HISS run on 3C-silicon carbide, point defect Mn_Si, net spin 2 μB at charge +1 and 3 μB at charge 0 (remark: such barriers missed their lab check, and real ones can be far lower) finished: Marcus activation energy for electron capture by the defect in charge state +1 = 1.05 eV, classical activation energy for hole capture at charge 0, from the CC diagram = 0.85 eV, Eb (Marcus), hole capture, q = 0 = 0.60 eV
harmonic transition-state theory on RPBE//rev-vdW-DF2 run on Al(CH3CH(CH2)CH3)2(EtCp)_ads → Al(CH3CH(CH2)CH3)(EtCp)_ads + CH3CH(CH2)CH3_ads on the Al-terminated NiAl (100) surface (remark: a bond is so stretched that an adsorbate may be little more than its pieces; an adsorbate's ring lies on the surface, and has nearly left its metal; no saddle was found on the path) finished: log₁₀ of the forward rate constant kf (s⁻¹) at 200 °C = 12.9, log₁₀ of the forward rate constant kf (s⁻¹) at 300 °C = 13.1, log₁₀ of the forward rate constant kf (s⁻¹) at 400 °C = 13.1